DFT results

HISS run on scandium palladium arsenide ScPd₇As₂ (I4/mmm, No. 139), (100) surface plane, t_film = 4.0 Å (remark: doubtful: it includes the strain energy of another functional's geometry) finished: surface energy γ = 1.23 J/m²